formula & space group & system & functional & remark & result \\
\hline
amorphous Si$_3$N$_4$ with 4.3×10¹⁴ cm⁻² NH$_2$ and 4.3×10¹⁴ cm⁻² NH & - & reaction Hacac → acac* + H* (by O-H scission, opening one of the surface's Si-N bonds; Hacac = acetylacetone (enol)), 10 Pa gas pressure, 1.16 nm² cell & transition-state theory on rev-vdW-DF2//r2SCAN+rVV10 & this method missed its lab check on sticking probabilities; its edge-sharing tetrahedra may be unusually reactive; one patch of a glass that a learned potential made; the product can fall back, so it assumes a further step that takes 1 s; the slab has a lower form; with estimated vibrations & log10 of the net rate per site in s⁻¹ at 150 °C, ignoring competing reactions -8.7; log10 of the net rate per site in s⁻¹ at 250 °C, ignoring competing reactions -9.9; log10 of the net rate per site in s⁻¹ at 350 °C, ignoring competing reactions -10.6; log10 of the net rate per site in s⁻¹ at 450 °C, ignoring competing reactions -11.2 \\
(2×1)-reconstructed Si(100) carrying one H on every dimer atom & - & etch step (*Si)SiI3 + I(g) → *Si• + SiI4(g) (I• breaking the last Si-Si back bond; once the site has reacted with 2 HI), periodic surface cell, 1.18 nm² in area & rev-vdW-DF2//r2SCAN+rVV10 & r2SCAN+rVV10 missed its lab check on barriers; a barrierless path may exist; a lower path may exist; its electronic state is in doubt; other bonds change too; semilocal DFT tends to lower or remove radicals' barriers; without the halogen atom's spin-orbit coupling & transition state energy with respect to the separated reactants 0.37 eV \\
GeCl$_2$⁺ + O dissociation pathway of isolated GeOCl$_2$⁺ & - & - & ωB97M-V//ωB97X-D3(BJ) & not checked against measurements & ΔE of dissociation at 0 K 2.98 eV \\
the reaction CH3CH2CH2CH* → CH3CH2CH2C* + H* on W(110) & - & - & rev-vdW-DF2 & this method missed its lab check & forward activation barrier from the adsorbed reactant 0.25 eV \\
GaInO$_4$Zn & #10 & osmium-for-gallium substitution, Ga and Zn ordered in rows, charge +3, spin 1, about Cs symmetry, nucleus: Zn with 4 O at 1.91 to 2.10 Å, 3.32 Å from the atom with the most spin, mean of 2 alike & DFT-HSE06 & - & quadrupole coupling constant of ⁶⁷Zn 19.7 MHz; η 0.45; ∫(ρ↑ − ρ↓) dV over the atom's Voronoi cell 0.005 electrons; l = 0 projected spin population in the atom's PAW sphere 0.001 electrons; PAW-sphere p spin population of the atom 0.002 electrons; atomic d spin population ρ$_d$ (PAW sphere) 0.001 electrons \\
CaGe$_2$Pt$_2$ & #129 & - & TASK & not checked against measurements; the lattice has imaginary phonons at 295 K in one or more functionals & ρλ along the a axis at constant λ 9.71 ×10⁻¹⁶ Ω m²; ρ₀λ product along c (constant mean free path approximation) 90.2 ×10⁻¹⁶ Ω m²; direction-averaged ρ₀λ product (constant mean free path approximation) 13.8 ×10⁻¹⁶ Ω m² \\
SiO$_2$(101) (α-cristobalite, single SiOH: 4.9 nm⁻²) & - & C atom (in C6H19N3Sb; bonded to 3 H and N; C-N 1.48 Å; one of 2 alike) of reacted Sb(NMe2)3 (turned into C6H19N3Sb (with H from the slab, on O)), adsorption density 0.61 nm⁻² & r2SCAN ΔSCF on r2SCAN+rVV10 geometries & not checked against measurements; other products may be lower & initial-state part of the C 1s shift (relative to C bonded to 3 H and N in gaseous Sb(NMe2)3) 1.32 eV \\
Ru(0001) surface step EtC₅H₄(a) + O(a) → cyclo[C(CHCH$_3$)CHCHCHCH](a) + OH(a) & - & - & rev-vdW-DF2 & this method missed its lab check & activation barrier from reactants adsorbed at infinite separation 1.27 eV \\
monoclinic HfO2 & P21/c & Zr on Hf's site next to a vacancy of O, on the O site with 4 Hf neighbours at a mean 2.20 Å, net spin 0 μB at charge 0 and 1 μB at charge -1 & DFT-HSE06 & - & (0/1-) thermodynamic transition level above the valence band edge 5.17 eV; (0/1-) thermodynamic transition level below the conduction band edge 0.55 eV \\
hcp Ru(0001) / melt-quenched W$_2$B (thickness ≈ 10 Å) / hcp Ru(0001) trilayer & - & lowest-energy of 3 small samples, layers listed bottom to top, close-packed rows parallel & DFT-r2SCAN & a learned potential made the glass; the film has reacted with the leads & Bader charge transfer per unit area, bottom Ru (positive when this Ru donates electrons) -2.1 e/nm²; net Bader charge per unit area of the W$_2$B 3.8 e/nm²; top Ru net Bader charge per unit interface area -1.7 e/nm² \\
CH$_2$Br⁺ + I + 2e⁻ channel in electron ionization of gaseous CH$_2$BrI & - & - & PBE0-D3(BJ)//ωB97X-D3(BJ) & - & thermodynamic energy threshold E$_{thr}$ at 0 K 10.83 eV \\
NiSi2 & Fm-3m & interstitial B & PBEsol + defect scattering theory & not checked against measurements; the real crystal may never be dilute in its defects & Δρ$_0$/c in the dilute limit 8.39 μΩ cm per at.% \\
Cp adsorbed on Mo(110) precovered with 11.4 O per nm² & - & slab area 1.75 × 10⁻¹⁴ cm² per cell & r2SCAN+rVV10//rev-vdW-DF2 & the same calculation in rev-vdW-DF2 missed its lab check on clean surfaces; the layer has a lower arrangement that the search missed; the clean surface's cell may differ in width & change in E$_{ads}$ with respect to the pristine surface (positive = less strongly bound) 0.89 eV \\
cubic rocksalt (B1) Al$_{0.67}$Sc$_{0.33}$N with 4.17% boron substitution on the cation sublattice & - & σ = 0, single SQS configuration, Al$_{30}$Sc$_{16}$B$_2$N$_{48}$ & HSE06 on r2SCAN+rVV10 geometries & not checked against measurements & VBM relative to wurtzite, aligned at the anions 0.62 eV; ΔE$_c$ relative to wurtzite (anion-aligned) -0.62 eV \\
amorphous Al$_2$O$_3$ with 7.2 OH/nm² & - & reaction [C5H7O2]* + MoCl5 → Cl* + [C5H7O2]MoCl4* at a full inhibitor layer of acetylacetone (enol) (bound by Hacac + OH* → C5H7O2* + H2O; 3.6 per nm²), less one molecule per cell,, 10 Pa gas pressure, 1.11 nm² cell & transition-state theory on r2SCAN+rVV10 & not checked against measurements; an unconfirmed saddle; one patch of a glass that a learned potential made; the product can fall back, so it assumes a further step that takes 1 s; the slab has a lower form; with estimated vibrations & log10 of the net rate per site in s⁻¹ at 250 °C, ignoring competing reactions -16.0; log10 of the net rate per site in s⁻¹ at 400 °C, ignoring competing reactions -15.9; log10 of the net rate per site in s⁻¹ at 550 °C, ignoring competing reactions -15.8 \\
dissociative attachment process e + RuClBr$_3$ → Br⁻ + RuClBr$_2$ in the gas phase & - & - & CCSD(T)//ωB97X-D3(BJ) & not checked against measurements; some of this molecule's thresholds have a large triples correction & thermodynamic energy threshold E$_{thr}$ at 0 K -1.28 eV \\
Hf-doped SrTiO$_3$ perovskite (1 Hf replacing Ti per 4 f.u.) & - & coherent epitaxial (110) film on SrRuO$_3$ substrate, space group P1, axes a$_{pc}$ ≤ b$_{pc}$ & DFT (LDA) & not checked against measurements; for one orientation of the dopants; the cell is polar, so this may be a frozen ferroelectric's response; omits the quantum motion that keeps real SrTiO3 non-polar; includes local shifts around the defects & P$_{ion}$ (formal charges) 7.0 μC/cm2 \\